[r2SCAN+U] Li2CoSiO4 (P21): theoretical minimum vertical gap between the valence and conduction bands = 4.01 eV